Computed values

- LaYAuGe [Amm2]: DFT-r2SCAN electron-phonon coupling constant λ 0.371, electrons' mean free path at 300 K 4.481 nm
- Nb3CrC4 [Pm-3m], -1% biaxial strain in the (001) plane: PBEsol+DMFT largest lasting moment of a d shell in the paramagnet 1.588 μB, largest instantaneous moment of a d shell 2.407 μB
- Pd9AgAu2 [P-3m1]: DFT-HSE06 formation energy -0.08 eV per atom
- NbZn2Al [P4/mmm]: OFR2 formation energy -0.30 eV per atom